First-principles data

Crystal, Symmetry, Case, Method, Mean outward shift of the defect site's first shell of neighbours [Å], Largest shift of a host atom [Å]
Mn2CuAs2O8, P-1, "neutral O vacancy (site 2 of 4), 26-atom cell", r²SCAN, -0.087, 0.321